{"compound": "H2S adsorption on fluorinated bixbyite Y2O3(111), bridging F coverage 3.1 nm⁻²", "system": "not dissociated, surface concentration 0.52E14 cm-2", "method": "r2SCAN+rVV10", "remark": "not checked against measurements; at best metastable, as a reacted form is lower in r2SCAN+rVV10", "adsorption energy (negative if bound) [eV]": -0.69}
{"compound": "clean C54-TiSi2(001) slab", "system": "C atom (bonded to 3 H and Si; one of 4 alike) of intact adsorbed SiMe3(NHSiMe3), θ = 0.64 nm⁻²", "method": "r2SCAN on r2SCAN+rVV10 geometries", "remark": "the thin slab distorts; the surface is metastable, as it has a lower form; a bond of the surface opens", "ground-state QTAIM charge of C [e]": -0.67, "range of initial-state C 1s core-level shifts among like atoms (max − min) [eV]": 0.15}
{"compound": "unmodified tantalum (110)", "system": "ordered monolayer of the carboxylic acid C5H10O2 (R-COOH → RCOO* + ½ H2, R = butyl), 4.35 molecules/nm², 1 per cell", "method": "rev-vdW-DF2", "remark": "not checked against measurements", "φ (uncoated substrate) [eV]": 5.03}
{"compound": "single gas-phase pair of neutral Cu and Br atoms", "system": "lowest-lying state found, taken as positive with the positive pole at Br", "method": "scalar-relativistic r2SCAN", "permanent dipole moment (PDM) at R = 1.2 Å [D]": -1.79, "permanent dipole moment (PDM) at R = 1.3 Å [D]": -2.17, "permanent dipole moment (PDM) at R = 1.4 Å [D]": -2.45, "permanent dipole moment (PDM) at R = 1.5 Å [D]": -2.68, "permanent dipole moment (PDM) at R = 1.6 Å [D]": -2.88, "permanent dipole moment (PDM) at R = 1.8 Å [D]": -3.31}
{"compound": "CHNH2(ads) → CHNH(ads) + H(ads) on TiSi(210) (Si termination, b < c < a setting)", "method": "optB88-vdW//rev-vdW-DF2", "remark": "not checked against measurements", "energy change of the surface reaction, each species adsorbed on its own [eV]": 0.24}
{"compound": "TaN(001)/a-HfO2/TaN(001) stack", "system": "Ta atom (bonded to 1 O at 2.15 Å and 5 N at 2.17 to 2.26 Å; in the electrode's outer plane) in a stack", "method": "r2SCAN ΔSCF", "remark": "atoms' shifts narrowly missed their lab check; one small model of the interface", "Ta 4f chemical shift with respect to TaF5 vapour (solid's binding energy from the Fermi level, vapour's from the vacuum level) [eV]": -11.72, "Ta 4f core-level shift (CLS) with respect to the mean line inside the electrode [eV]": 0.04}
{"compound": "SiO2 on Si0.5Ge0.5(001) strained to Si", "system": "Si dangling bond (backed by two Si and one Ge, a centre of the Pb family) near the interface, 0.9 Å into the Si0.5Ge0.5 from interface 1, total charge 0, reaction: Si• + H2 → Si-H + H", "method": "r²SCAN", "remark": "one path at one site in one model; the released atom ends up bonded, not free; the same calculation in HSE06 missed its lab check", "E_TS − E(DB⁰) − E(H2, gas) [eV]": 1.21, "reaction energy from isolated reactants to isolated products [eV]": 1.25}
{"compound": "hydroxylated rutile SnO2(110), with 4.7 terminal OH and 4.7 bridging OH per nm²", "system": "reaction OH* + CF3COOH → O2CCF3* + H2O (surface group's replacement), 1.29 nm² cell", "method": "HSE06-D3(BJ)//r2SCAN+rVV10", "remark": "not checked against measurements; sensitive to the slab's thickness", "ΔE_ads before reaction (negative if bound) [eV]": -0.84, "reaction energy from separated reactants to separated products [eV]": -0.15, "ΔE_rxn from the separated reactants to the separated products, at the most favourable site found [eV]": -0.41, "E(adsorbed products) − E(separated reactants), before desorption [eV]": -0.76, "desorption energy of the volatile product [eV]": 0.61}
{"compound": "tetragonal (P42/nmc) Hf0.5Zr0.5O2:Y with Y at a cation-site fraction of 12.5% and compensating V_O at an O-site fraction of 3.12%", "system": "in-plane lattice fixed to the polar phase's (111) plane at -2% biaxial strain, most stable orientation of this phase, one Hf14Zr14Y4O62 special quasirandom structure", "method": "GGA-PBEsol", "remark": "not checked against measurements", "minimum pseudocubic lattice parameter [angstrom]": 5.079, "b_pc (a_pc ≤ b_pc ≤ c_pc) [angstrom]": 5.106, "longest edge of the pseudocubic cell [angstrom]": 5.120}
{"compound": "InAl7N8", "space_group": "Cm", "system": "Zn on In's site, an ordered alloy", "method": "HSE", "remark": "a charge may not be stable; a lower state may be missing; the host's gap may be too narrow; not checked against measurements", "ε(+/0) − E_v [eV]": 0.17, "E_c − ε(+/0) [eV]": 4.38, "ε(0/-) − E_v [eV]": 0.85, "E_c − ε(0/-) [eV]": 3.70}
{"compound": "a-InGaO (In:Ga = 1:1)", "system": "O atom (bonded to 1 In and 2 Ga at 1.81 to 2.12 Å) (the higher in coupling of 2 such), melt-quench model no. 4, without defects", "method": "HSE06 on r2SCAN geometries", "remark": "such values missed their lab check; a learned potential made the glass", "C_Q(¹⁷O) [MHz]": 6.70}
{"compound": "H-terminated Si0.5Ge0.5(001)-(2×1) apart from the reaction site, pseudomorphically strained to Si (−2.0%)", "system": "reaction Ge2H6(g) → GeH3* + GeH3* (dissociative adsorption; GeH3 goes to the Si atom and GeH3 to the Ge atom) at the two atoms of one dimer (bare Si and bare Ge), 2.36 nm² supercell", "method": "HSE06-D3(BJ)//r2SCAN+rVV10", "remark": "not checked against measurements; one random arrangement of the alloy", "ΔE_ads before reaction (negative if bound) [eV]": -0.83, "reaction energy for the lowest-energy site found, from separated reactants to product [eV]": -2.58}
{"compound": "the reaction Al(C2H5)I2* → Al(C2H5)I* + I* on Al-terminated Al3Ta(110)", "method": "harmonic transition-state theory on rev-vdW-DF2", "remark": "this method missed its lab check on barriers", "log10 k_f(200 °C) in s⁻¹": 9.3, "log10 k_f(300 °C) in s⁻¹": 9.9, "log10 k_f(400 °C) in s⁻¹": 10.3, "log10 of the site-normalized backward rate constant in s⁻¹ at unit coverages, 300 °C": 11.6, "log₁₀ of the surface reaction probability per collision from the gas phase at 300 °C": 0.0}
{"compound": "reaction Rh(C2H4)(Cp)* → Rh(Cp)* + C2H4* on Rh(211)", "method": "optB88-vdW//rev-vdW-DF2", "remark": "this method puts whole depositions too far uphill", "energy change of the surface reaction, each species adsorbed on its own [eV]": -0.73}
{"compound": "amorphous HfO2 with 6.7 OH/nm²", "system": "reaction O-H* + HfCp(NMe2)3 → O-Hf(C5H5)(NMe2)2* + HNMe2 (HfCp(NMe2)3 = (cyclopentadienyl)tris(dimethylamido)hafnium) at a full inhibitor layer of iodoethane (bound by EtI → C2H5* + I*; 1.7 per nm²), less one molecule per cell,, 1.19 nm² slab cell, gas phase at 10 Pa", "method": "transition-state theory on rev-vdW-DF2//r2SCAN+rVV10", "remark": "not checked against measurements; one patch of a glass that a learned potential made; with estimated vibrations", "Arrhenius E_a of the reaction from the adsorbed state at 250 °C [eV]": 0.43, "log10 of the rate constant from the adsorbed state in s⁻¹ at 250 °C": 7.7, "lg of the reactive collision probability at the surface at 250 °C": -4.4}
{"compound": "a-InZnO (In:Zn = 1:2)", "system": "In atom (neighbours O at 2.05, 2.12, 2.14, 2.27 and 2.49 Å; nearest metal In at 3.16 Å; 4.11 Å from the defect) at interstitial H (charge 0; as H on metal; nearest metals Zn at 1.7 Å, Zn at 1.8 Å, In at 2.3 Å, In at 2.7 Å and Zn at 3.5 Å)", "method": "LAK on r2SCAN geometries", "remark": "a learned potential made the glass; this form is never the stable one in HSE06", "s-orbital spin population in the atom's PAW sphere [electrons]": 0.001, "p spin population ρ_p inside the atom's PAW sphere [electrons]": 0.002, "d-orbital spin population in the atom's PAW sphere [electrons]": 0.001}
{"compound": "HNMe2 adsorbed on bare TiN(100)", "system": "not dissociated, surface concentration 0.86E14 cm-2", "method": "r2SCAN+rVV10", "shortest N(adsorbate)-Ti(surface) bond length [angstrom]": 2.34, "largest C-N bond length change, adsorbed minus free molecule [angstrom]": 0.016}
{"compound": "single Cu adatom at an Bi-substituted A-type step of Cu(111), with every second edge atom replaced by Bi", "method": "transition-state theory on RPBE with r2SCAN+rVV10's prefactor", "remark": "the same calculation in r2SCAN+rVV10 missed its lab check on barriers; the adatom is metastable, as it's lower once it enters or rearranges the surface; the added element's arrangement is assumed", "rate constant k(25 °C) per path for descent of the step by hopping [s⁻¹]": 4.9, "rate constant k(100 °C) per path for descent of the step by hopping [s⁻¹]": 1200, "rate constant k(250 °C) per path for descent of the step by hopping [s⁻¹]": 610000, "rate constant k(400 °C) per path for descent of the step by hopping [s⁻¹]": 2e+07}
{"compound": "amorphous Si3N4", "system": "reaction Si-N + HF → Si-F + H-N of one molecule with one Si-N bond, at one 1.66 Å bond picked for a low transition state, with the attacked Si bonded to 4 N, and the leaving N to 3 Si at angles of 113° and 121° to the bond, with the molecule beside it, before it reacts", "method": "r2SCAN+rVV10", "remark": "a learned potential made the glass", "attacked-Si Bader charge [e]": 3.06, "Bader charge of the leaving nitrogen [e]": -2.33, "net atomic charge of the molecule's F from Bader analysis [e]": -0.83, "QTAIM charge of the transferred H atom [e]": 0.76}
{"compound": "aqueous cleavage of the Si-O bond of SiF2-O in the ring SiF2O(SiH2O)2 (a cluster model of strained SiO2) by HF with H3O⁺", "system": "3 extra explicit H2O, [preassociated etchant] = 1 M, associative mechanism", "method": "r2SCAN-D4/SMD//B3LYP-D4", "remark": "this method missed its lab check; the change with temperature is unreliable", "log10(k_Eyring/s⁻¹) per bond at 80 °C with 1 mol/L pre-associated etchant": 2.3}
{"compound": "amorphous SiC:H with a hydrogen content of 42 at.% (simulation cell Si40C44H60)", "system": "reaction Si-Si + NH3 → Si-NH2 + H-Si of one molecule with one Si-Si bond, attack on one representative Si center with 1 H, 1 C and 2 Si neighbors, breaking its 2.33 Å bond to Si with 3 C and 1 Si neighbors at 99°, 103° and 114° to that bond", "method": "r2SCAN on r2SCAN+rVV10 geometries", "remark": "not checked against measurements; the glass is a bond-switching model; other bonds change too", "E(pre-reaction complex) − E(empty glass) − E(free molecule) [eV]": 1.36}
{"compound": "Ta(CH3)3Cl2 + Si2H6 → Ta(SiH3)(CH3)3Cl + SiH3Cl silylation transition state in the gas phase", "system": "singlet reaction channel", "method": "ωB97X-D3(BJ)", "forming Si–Cl bond length [angstrom]": 2.28, "BO_Mayer(Si–Cl) of the forming bond": 0.71}
{"compound": "4H-carborundum", "space_group": "P63mc, no. 186", "system": "Ta interstitial (Ta_i), lowest-energy configuration for each charge state", "method": "DD-r2SCAN", "remark": "not checked against measurements", "Ω_rel for q = +3 with E_F at the valence-band maximum [Å^3]": 18.2, "charge-state +3 relaxation volume, Fermi level pinned to the conduction band edge [Å^3]": 19.6, "strain derivative of the defect formation energy, dE_f/dε, for biaxial tension in the (001) plane, q = +3, E_F at the VBM [meV/%]": -494, "strain derivative of the defect formation energy for uniaxial stress along [100] (tensile strain positive), charge state +3, E_F at the VBM, minimum over defect orientations [meV/%]": -213, "upper limit over orientations of the formation energy vs. tensile strain slope, uniaxial stress along [100], charge +3, Fermi energy at the valence band edge [meV/%]": -189}
{"compound": "second transition state in the aqueous cleavage of the Si-O bond of Si(OH)3-OAs(OH)2 (a cluster model of arsenic-doped oxide) by H3PO4", "system": "3 further explicit waters, etchant at 1 mol/L, associative path; at this point: H transfer", "method": "ωB97M-V/SMD//B3LYP-D4", "Si-O Wiberg bond order (bond to the leaving group)": 0.60, "central Si atomic charge (IAO) [e]": 1.87, "IAO charge q(O) of the leaving atom [e]": -0.85}
{"compound": "Ru(0001) (clean surface)", "system": "surface Ru atom (bonded to 9 Ru, and to 2 C and Mo of the adsorbate; 0.2 Å above the adsorbate-free surface's top heavy atom; one of 2 alike) beside reacted Mo(C6H6)2 (split into C12H10Mo (on Ru) and 2 × H (on Ru)), θ = 0.99 nm⁻²", "method": "PBEsol ΔSCF on r2SCAN+rVV10 geometries", "remark": "its lab check passed, but had no case like this; other products may be lower", "BE(Ru 3d5/2) relative to the Fermi edge with single-line experimental calibration [eV]": 279.79, "Ru 3d5/2 chemical shift referenced to the substrate's own Ru 3d5/2 line [eV]": -0.20}
{"compound": "unimolecular dissociation pathway Mo(CO)(PF3)⁻ → PF3⁻ + Mo(CO) in vacuum", "method": "ωB97M-V//ωB97X-D3(BJ)", "remark": "not checked against measurements", "ΔE_diss(0 K) [eV]": 3.18}
{"compound": "amorphous Al2O3 with 7.2 OH/nm²", "system": "reaction Mo(cht)(CO)3 → Mo(cht)(CO)2* + CO (Mo(cht)(CO)3 = tricarbonyl(cycloheptatriene)molybdenum), surface cell area 1.11 nm²", "method": "r2SCAN+rVV10", "remark": "not checked against measurements; one patch of a glass that a learned potential made; the slab has a lower form", "adsorbed-product state energy with respect to the isolated reactants [eV]": -0.30, "reaction energy from the separated reactants to the separated products [eV]": -0.01, "ΔE_des (gaseous product) [eV]": 0.29}
{"compound": "the aqueous conversion of [InCl(OH)(H2O)4]⁺ (octahedral, singlet) to [InCl(OH)(H2O)5]⁺ (pentagonal bipyramidal, singlet)", "system": "balanced by liquid water", "method": "PBE0-D3(BJ)/SMD//B3LYP-D4 with no outer waters", "remark": "not checked against measurements", "standard-state Gibbs free energy change (25 °C) [kJ mol⁻¹]": 16.6}
{"compound": "gas-phase ion-pair formation e⁻ + nPrSH → CH3CH2CHSH⁺ + H⁻ + e⁻", "system": "parent molecule: 1-propanethiol", "method": "B2GP-PLYP-D3(BJ)//ωB97X-D3(BJ)", "remark": "not checked against measurements", "thermochemical onset at 0 K [eV]": 10.09}
{"compound": "methyl-functionalized amorphous SiO2 (model of SiOCH) with 2.8 Si-CH3/nm² and 1.4 OH/nm²", "system": "reaction O-H* + Ru(C6H6)(chd) → O-Ru(C6H6)(chd·H)* (Ru(C6H6)(chd) = (benzene)(1,3-cyclohexadiene)ruthenium) at a full inhibitor layer of bis(dimethylamino)dimethylsilane (bound by SiMe2(NMe2)2 + H* → SiC4H12N* + C2H7N; 0.7 per nm²), 1.45 nm² slab cell, gas phase at 10 Pa", "method": "transition-state theory on ωB97M-V//r2SCAN+rVV10", "remark": "not checked against measurements; a spectator ligand has slipped on or left its metal; one patch of a glass that a learned potential made; the slab may have a lower form; with estimated vibrations", "Arrhenius E_a of the reaction from the adsorbed state at 250 °C [eV]": 2.39, "log10 of the rate constant from the adsorbed state in s⁻¹ at 250 °C": -11.5, "lg(k_rev/s⁻¹), T = 250 °C": -4.9, "lg of the reactive collision probability at the surface at 250 °C": -23.1}
{"compound": "an As dangling bond (backed by one As, one Ga and one In) near the interface of Al2O3 on As-terminated In0.5Ga0.5As(001)", "system": "1.4 Å into the In0.5Ga0.5As from interface 2, the lower As-terminated (001) face of In0.5Ga0.5As against Al2O3, total charge 0, reaction: As• + NH3 → As-NH2 + H", "method": "LC-ωPBE + transition-state theory with a kT/h prefactor", "remark": "one path at one site in one model; the bonds that change differ from those named; the released atom ends up bonded, not free; not checked against measurements", "log10(k_f/s⁻¹) with zero-point energy correction at 125 °C": 3.1, "log10(k_f/s⁻¹) with zero-point energy correction at 400 °C": 7.3}
{"compound": "HF + SiH(OSiH3)3 reaction yielding SiF(OSiH3)3 + H2 in water", "system": "solutes in molecular (undissociated) form, 1 M in pure water, implicit solvation only", "method": "PBE0-D3(BJ)/SMD//B3LYP-D4", "remark": "checked against only a few measurements; the continuum hydrates HF too weakly", "Gibbs free energy change for the reaction at 25 °C [kJ mol⁻¹]": -108.8}